Simulation summary

CoNiSi2 (Pmn2_1), under biaxial strain of +2% in the (001) plane, other dimensions fixed
functional: DFT (LDA)
near-Fermi-level density of states (DOS, window half-width ≈ 0.2 eV): 0.343 states/eV per atom
strain energy: 13.35 meV per atom
mean biaxial stress (tension positive): 8.901 GPa

CdSiTe2 (P-6m2), on the lattice of CdSiSe2
functional: rev-vdW-DF2
remark: doubtful
near-Fermi-level density of states (DOS, window half-width ≈ 0.2 eV): 0.142 states/eV per atom

Ag2In (P6_3/mmc)
functional: DFT-PBEsol
near-Fermi-level density of states (DOS, window half-width ≈ 0.2 eV): 0.226 states/eV per atom

W7Mo (C2/m)
functional: AM05
near-Fermi-level density of states (DOS, window half-width ≈ 0.2 eV): 0.484 states/eV per atom

Sr2TiNbO6 (P4/mmm)
functional: DFT (LDA)
near-Fermi-level density of states (DOS, window half-width ≈ 0.2 eV): 0.189 states/eV per atom

TiPd2Ir (Fm-3m)
functional: DFT-PBE
near-Fermi-level density of states (DOS, window half-width ≈ 0.2 eV): 0.889 states/eV per atom
average band velocity magnitude at EF: 2.777 10⁵ m/s

VReTe4 (P-6m2), using the MoReTe4 cell parameters
functional: rev-vdW-DF2
near-Fermi-level density of states (DOS, window half-width ≈ 0.2 eV): 0.695 states/eV per atom
spin polarization near the Fermi level: -21.88 %
largest local spin magnetic moment μ_spin: 0.754 μB

NiPt (Pm-3m), at 1.5 GPa
functional: DFT-r2SCAN
near-Fermi-level density of states (DOS, window half-width ≈ 0.2 eV): 1.477 states/eV per atom
average band velocity magnitude at EF: 3.569 10⁵ m/s

PbAlGeH (P3m1), +1.5% strain applied along the [0001] axis
functional: LDA (VWN)
near-Fermi-level density of states (DOS, window half-width ≈ 0.2 eV): 0.123 states/eV per atom

ZrTiH2 (Pmmm), +3% uniaxial strain along [010]
functional: DFT-r2SCAN
near-Fermi-level density of states (DOS, window half-width ≈ 0.2 eV): 0.481 states/eV per atom
average band velocity magnitude at EF: 3.236 10⁵ m/s

FeCoB2 (P2_1/m)
functional: PW91
near-Fermi-level density of states (DOS, window half-width ≈ 0.2 eV): 0.684 states/eV per atom
spin polarization near the Fermi level: -65.51 %
largest local spin magnetic moment μ_spin: 0.969 μB

PtAg (Pm)
functional: RPBE
near-Fermi-level density of states (DOS, window half-width ≈ 0.2 eV): 0.626 states/eV per atom

ordered NiGa0.5Al0.5 (P4/mmm), (110) plane strained biaxially by +1%
functional: DFT (LDA)
near-Fermi-level density of states (DOS, window half-width ≈ 0.2 eV): 0.404 states/eV per atom
average band velocity magnitude at EF: 7.052 10⁵ m/s
strain energy: 1.276 meV per atom
mean biaxial stress (tension positive): 1.766 GPa

TiNbMo2 (Imm2), under biaxial strain of +2.4% in the (001) plane, other dimensions fixed
functional: DFT-PBEsol
near-Fermi-level density of states (DOS, window half-width ≈ 0.2 eV): 0.951 states/eV per atom
strain energy: 23.35 meV per atom
mean biaxial stress (tension positive): 9.802 GPa

InBAsSb (R3m), at 1 GPa
functional: DFT-PBE
near-Fermi-level density of states (DOS, window half-width ≈ 0.2 eV): 0.343 states/eV per atom
average band velocity magnitude at EF: 8.994 10⁵ m/s

ZrTiPd2Si4 (Pm), -2% biaxial strain in the (100) plane
functional: vdW-DF-C09
near-Fermi-level density of states (DOS, window half-width ≈ 0.2 eV): 0.315 states/eV per atom

YInGa2N4 (Pmmm)
functional: vdW-DF
remark: doubtful
near-Fermi-level density of states (DOS, window half-width ≈ 0.2 eV): 0.166 states/eV per atom

PbSi3Ge4 (P3m1)
functional: rSCAN
near-Fermi-level density of states (DOS, window half-width ≈ 0.2 eV): 0.078 states/eV per atom

TaWCo6 (P-6m2), -3% strain applied along the [0001] axis
functional: DFT-PBE
near-Fermi-level density of states (DOS, window half-width ≈ 0.2 eV): 0.892 states/eV per atom

Ti3V2CN4 (R-3m), -2.4% uniaxial strain along [11-20]
functional: DFT (LDA)
near-Fermi-level density of states (DOS, window half-width ≈ 0.2 eV): 0.479 states/eV per atom
strain energy: 8.181 meV per atom
uniaxial stress (+ tensile, − compressive): -12.29 GPa

GdRh3B (Pm-3m)
functional: PBE+U
near-Fermi-level density of states (DOS, window half-width ≈ 0.2 eV): 0.680 states/eV per atom
spin polarization near the Fermi level: 0.81 %
largest local spin magnetic moment μ_spin: 7.049 μB

Sc2AgSn (F-43m), using the Li2AgSn cell parameters
functional: DFT-PBE
near-Fermi-level density of states (DOS, window half-width ≈ 0.2 eV): 1.847 states/eV per atom
average band velocity magnitude at EF: 1.454 10⁵ m/s
directionally averaged bare plasma frequency: 3.107 eV
orientation-averaged ρλ product: 8.883 10⁻¹⁶ Ω m²

AuBiSe2 (P3m1)
functional: vdW-DF-C09
near-Fermi-level density of states (DOS, window half-width ≈ 0.2 eV): 0.250 states/eV per atom
average band velocity magnitude at EF: 4.046 10⁵ m/s

Cu2AgSn (Fm-3m), using the Cu2NiSn cell parameters
functional: rSCAN
near-Fermi-level density of states (DOS, window half-width ≈ 0.2 eV): 0.183 states/eV per atom
average band velocity magnitude at EF: 13.98 10⁵ m/s